| formula | space group | case | experimental value | theory | remark | result |
|---|---|---|---|---|---|---|
| Th3Ni3Sb4 | I-43d | (100) face, spin polarization neglected | - | r2SCAN+rVV10 | may be polar | surface energy 1.69 J/m2 |
| FeHf14ZrO32 | P1 | - | - | r2SCAN meta-GGA | - | formation energy -3.62 eV/atom |
| CsGaH3 | C2/m | Zn substitutional on Ga | - | r2SCAN, against HSE06's band edges | - | defect's donor level, below the conduction-band bottom 1.89 eV; defect's deepest level, from the nearer band edge 1.89 eV; dopant acceptor level above the valence-band top 2.23 eV |
| CdNbOF5·4H2O | P21 | - | - | r2SCAN+U+rVV10 | - | bulk modulus 20 GPa |
| LiAl12 | I4/mmm | - | - | r2SCAN meta-GGA | - | density 2.44 g/cm³; energy above competing phases 96 meV/atom; cohesive energy 3.38 eV/atom; states at Fermi level 0.34 per eV per atom |
| HfMnAs | Pnma | (101) face | - | r2SCAN meta-GGA | - | surface energy 1.81 J/m2 |
| AgInTe2 | I-42d | - | - | the study of doping limits (r2SCAN+rVV10, against HSE06's band edges) | - | n-type doping limit below the conduction-band bottom 0.20 eV; p-type doping limit above the valence-band top -0.12 eV; higher doping limit 0.20 eV |
| Ca2CdTeO6 | P21/c | - | - | r2SCAN+rVV10 | - | bulk modulus 138 GPa |
| Ta5Nb5Mo2 | C2/m | (20-1) face | - | r2SCAN meta-GGA | - | surface energy 2.71 J/m2 |
| Ir2VSn | I4/mmm | (112) surface | - | r2SCAN meta-GGA | on (112), with the saddle 0.17 eV below the gas | barrier to splitting gaseous H2O in r2SCAN 0.00 eV |
| MnRh36Sn23 | R3 | spin polarization neglected | - | r2SCAN meta-GGA | - | volume 17.6 Å³/atom |
| Mo2NiP | I-42m | (110) surface, no spin | - | r2SCAN meta-GGA | - | work function 4.44 eV |
| Sr15CaCo8Nb8O48 | Cm | (100) face, spin polarization neglected | - | r2SCAN+U | - | surface energy 1.39 J/m2 |
| Cd2FeI6 | P-31m | - | - | r2SCAN+rVV10 | - | barrier to sliding 1.13 meV/Å²; barrier to sliding, at the harder gap if there are two 1.13 meV/Å² |
| diselenium pentoxide (Se2O5) | P21/c | - | - | r2SCAN+rVV10 | - | depth of the self-trapped hole's level 2.14 eV; hole self-trapping energy 0.737 eV |
| CuAl7W12O48 | P1 | - | - | HSE06 hybrid DFT | - | theoretical band gap 2.46 eV |
| LiAg11V12F72 | C2/m | - | - | HSE06 hybrid DFT | - | theoretical band gap 2.06 eV |
| MnPd7P2 | I4/mmm | (103) face | - | r2SCAN meta-GGA | - | work function 4.50 eV |
| scheelite-type scandium vanadate | - | Na substitutional on Sc | - | the study of a defect in HSE06 (with r2SCAN's lattice and size correction) | - | defect's donor level by HSE06, below the conduction-band bottom 3.52 eV; defect's acceptor level by HSE06, above the valence-band top 1.21 eV; defect's deepest level by HSE06, from the nearer band edge 1.21 eV |
| orthorhombic CaVO3 | Pnma | (120) surface | - | r2SCAN meta-GGA | - | work function 4.09 eV |
| Zr6RhTe2 | P-62m | (11-20) surface | - | r2SCAN meta-GGA | - | surface energy 1.43 J/m2 |
| bixbyite In2O3 | Ia-3 | - | band gap 2.9 eV (cubic bixbyite, indirect), band gap 2.8 eV (cubic, direct) | QSGW with the vertex | - | band gap by QSGW with the vertex 3.89 eV; least direct gap by QSGW with the vertex 3.89 eV |
| Pr2Rh5Sn4 | Fmmm | - | - | r2SCAN meta-GGA | 4f moments left out | magnetic moment 0.00 μB/atom |
| TlZnScS3 | Cmcm | - | - | r2SCAN+rVV10 | - | shear modulus 24 GPa; Young's modulus 61 GPa |